Formula & Symmetry & System & Functional & Remark & Result \\
\hline
lanthanum niobium oxide La₃Nb₈O₂₄ & C2/m, monoclinic & - & r²SCAN+rVV10 & - & shear modulus μ 77 GPa; tensile modulus 205 GPa \\
Ag₂CuSbO₄ & P1, triclinic & - & the study of doping limits (r²SCAN, against HSE06's band edges) & - & CBM energy minus n-type Fermi-level pinning energy 0.06 eV \\
Ti2CN & P4/mmm & (101) surface, slab: large & the study of adsorption in BEEF-vdW (on RPBE's structures) & - & BEEF-vdW ensemble standard deviation of the OH adsorption energy 0.21 eV \\
Ra3La4O9 & Cc & (22-1) surface & r2SCAN & - & surface energy 0.67 J/m^2 \\
magnesium mercury zinc selenide MgHgZn₂Se₄ & I4̄2m, tetragonal & Cuᵢ & r²SCAN+rVV10 & may include the filling of a band & binding energy of a single interstitial Cu atom -2.00 eV \\
InAsSe & Pnma, orthorhombic & - & G0W0@r²SCAN (with r²SCAN's spin-orbit coupling added) & - & computed spin-orbit-corrected G0W0 minimum direct gap 1.45 eV; smallest vertical gap minus band gap by single-shot GW including spin-orbit effects 0.02 eV \\
calcium zinc vanadium oxide Ca₃ZnV₁₂O₃₂ & C2/m, monoclinic & - & HSE06 & - & computed bandgap 2.49 eV \\
zinc hafnium fluoride ZnHfF₆ & R3̄, rhombohedral & - & r2SCAN & - & E_f -3.51 eV atom⁻¹ \\
Mn-Al compound MnAl₂ & I4/mmm, tetragonal & - & PBEsol & - & shear modulus μ 89 GPa; tensile modulus 222 GPa \\
LaMg2Ni9 & R-3m & (02-21) surface & RPBE & - & COOH adsorption energy (RPBE) -1.80 eV; HCOO adsorption energy (RPBE) -2.34 eV; E_ads(COOH) − E_ads(HCOO) (RPBE) 0.541 eV \\
K2Ga3 & I4/mmm & - & r²SCAN+rVV10 & - & computed bandgap 0.53 eV \\
lithium manganese titanium oxide Li₃Mn₃Ti₂O₁₀ & C2/m, monoclinic & - & r²SCAN+U & - & E_f -2.49 eV atom⁻¹ \\
copper germanide Cu₈Ge & I4/mmm, tetragonal & - & r²SCAN+rVV10 & - & shear modulus μ 50 GPa; tensile modulus 137 GPa \\
Pd-Cu compound Pd₂Cu₁₃ & P1̄, triclinic & - & r2SCAN & - & bulk modulus 166 GPa \\
sodium aluminum selenide NaAlSe₂ & I4̄2d, tetragonal & - & r2SCAN & - & E_f -1.23 eV atom⁻¹ \\
iron gallium silicide Fe₅Ga₂Si & C2/m, monoclinic & (010) surface & r2SCAN & - & surface energy 1.66 J/m^2 \\